r2SCAN, against HSE06's band edges run on ZnAl2S4 [Fd-3m], Mg on Al's site finished: donor ionization energy = 3.43 eV, acceptor ionization energy = 0.43 eV, trap depth of the deepest defect level, relative to the nearest band edge = 0.43 eV